{"compound": "Si substituting for Ir at the coincidence interface of IrAl(110) with Ta-terminated WC-type TaN(0001)", "system": "one solute atom per 1.14 nm², matched at 9:16 surface cells, rotated by 5.9°, TaN strained by -0.4% and -4.2%", "method": "r2SCAN meta-GGA", "remark": "not checked against measurements; an idealized interface, with no sites tried inside the TaN; the host has moments that may be an artifact; the conductor would break within itself first", "E_seg at the TaN fracture surface vs. a bulk IrAl substitutional site (negative = bound) [eV]": -2.52}